Relaxed structures from a DFT study of Ge on Al's site next to Li on Al's site in AlN (P63mc)

They can include metastable forms, forms that only their symmetry keeps from distorting, and reference structures, such as a clean host or a free molecule. Many lattices were held, and may come from another functional. Learned potentials proposed many of the starting structures, and made any amorphous part.

A supercell with the defect (78 Al, 1 Ge, 1 Li and 80 N atoms, charge -1), relaxed in r2SCAN:
160
Lattice="-12.4285 0 0 6.2142 -5.3817 9.9579 -1.5536 13.4542 0" pbc="T T T"
Al -12.441 1.801 0.016
Al -9.299 1.799 0.013
Al -6.219 1.789 0.013
Al -10.874 4.49 0.007
Al -7.768 4.486 0.005
Al -12.428 7.181 0.012
Al -9.322 7.187 0.013
Al -6.217 7.178 0.006
Al -3.105 7.178 0.001
Al -1.545 9.845 0.013
Al -7.774 9.869 0.011
Al -4.664 9.866 0.007
Al -6.224 12.549 0.013
Al -3.122 12.562 0.018
Al -10.875 9.844 0.058
Ge -12.425 12.556 0.054
Al -9.301 12.569 0.058
N -4.641 -0.907 1.905
N -1.566 -0.906 1.905
N -10.986 -0.831 1.864
N -7.662 -0.832 1.873
N -9.322 1.799 1.9
N -6.205 1.816 1.907
N -3.106 1.791 1.893
N -0.005 1.812 1.904
N -10.874 4.488 1.904
N -7.766 4.484 1.904
N -4.656 4.49 1.892
N -1.56 4.483 1.891
N -9.305 7.159 1.907
N -6.212 7.175 1.905
N -3.108 7.178 1.9
N -0.016 7.157 1.906
N -10.877 9.741 1.873
N -7.763 9.862 1.905
N -4.659 9.86 1.905
N -1.556 9.865 1.9
Al -10.873 0.9 2.501
Al -7.761 0.872 2.493
Al -4.666 0.889 2.482
Al -1.552 0.894 2.487
Al -9.321 3.587 2.493
Al -6.208 3.591 2.488
Al -3.109 3.583 2.48
Al -0.004 3.598 2.488
Al -10.874 6.289 2.488
Al -7.767 6.276 2.493
Al -4.658 6.279 2.483
Al -1.558 6.274 2.487
Al -9.344 8.982 2.49
Al -6.221 8.973 2.493
Al -3.103 8.97 2.493
Al 0.026 8.976 2.493
Li -10.849 11.646 2.527
Al -7.792 11.674 2.49
Al -4.664 11.656 2.498
Al -1.551 11.658 2.502
N -6.206 -1.794 4.401
N -3.104 -1.794 4.397
N -0.002 -1.79 4.395
N -7.764 0.907 4.4
N -4.658 0.897 4.387
N -1.554 0.898 4.389
N 1.549 0.899 4.395
N -9.323 3.587 4.393
N -6.21 3.592 4.39
N -3.108 3.586 4.383
N -0.002 3.59 4.389
N -7.765 6.274 4.396
N -4.658 6.279 4.386
N -1.557 6.274 4.389
N 1.553 6.277 4.392
N -9.316 8.962 4.401
N -6.212 8.97 4.396
N -3.105 8.971 4.393
N -0.006 8.961 4.399
N -9.325 -1.792 4.563
Al -7.787 -0.907 4.97
Al -4.664 -0.898 4.978
Al -1.549 -0.897 4.981
Al 1.575 -0.909 4.988
Al -9.319 1.785 4.98
Al -6.215 1.792 4.974
Al -3.109 1.792 4.975
Al 0.001 1.793 4.979
Al -7.767 4.479 4.974
Al -4.658 4.485 4.974
Al -1.555 4.483 4.976
Al 1.553 4.485 4.977
Al -9.323 7.18 4.975
Al -6.213 7.175 4.967
Al -3.104 7.177 4.975
Al -0.002 7.178 4.977
Al -7.777 9.872 4.974
Al -4.658 9.869 4.977
Al -1.543 9.87 4.98
Al 1.553 9.888 4.971
N -6.212 -3.59 6.884
N -3.107 -3.588 6.878
N -0.001 -3.588 6.882
N 3.107 -3.618 6.902
N -7.744 -0.884 6.9
N -4.654 -0.894 6.883
N -1.557 -0.895 6.883
N 1.529 -0.882 6.906
N -6.208 1.799 6.877
N -3.107 1.795 6.875
N -0.004 1.799 6.88
N 3.106 1.795 6.884
N -7.767 4.482 6.875
N -4.658 4.489 6.874
N -1.555 4.483 6.871
N 1.552 4.483 6.879
N -9.319 7.167 6.882
N -6.212 7.174 6.871
N -3.11 7.174 6.875
N -0.004 7.167 6.879
Al 3.108 -1.795 7.409
Al -7.765 6.275 7.437
Al -6.213 8.969 7.436
Al -6.211 -1.789 7.467
Al -3.107 -1.792 7.468
Al -0.003 -1.793 7.477
Al -7.762 0.899 7.469
Al -4.66 0.9 7.471
Al -1.555 0.899 7.47
Al 1.549 0.9 7.474
Al -6.21 3.588 7.467
Al -3.106 3.589 7.468
Al -0.004 3.59 7.47
Al 3.106 3.586 7.466
Al -4.66 6.279 7.453
Al -1.556 6.275 7.468
Al 1.55 6.277 7.467
Al -3.104 8.97 7.469
Al -0.001 8.963 7.473
Al 3.105 8.965 7.469
N 3.108 -1.796 9.347
N -4.656 -4.496 9.354
N -1.558 -4.481 9.356
N 1.547 -4.493 9.375
N 4.669 -4.491 9.375
N -6.204 -1.8 9.371
N -3.111 -1.796 9.37
N -0.006 -1.796 9.376
N -4.659 0.902 9.372
N -1.555 0.899 9.37
N 1.553 0.906 9.375
N 4.662 0.904 9.371
N -6.218 3.59 9.355
N -3.104 3.594 9.354
N -0.001 3.59 9.37
N 3.109 3.597 9.367
N -7.756 6.281 9.354
N -4.676 6.288 9.367
N -1.558 6.271 9.355
N 1.558 6.276 9.367
Al 3.102 -3.586 9.946
Al 1.558 -0.9 9.944
Al 4.656 -0.898 9.942
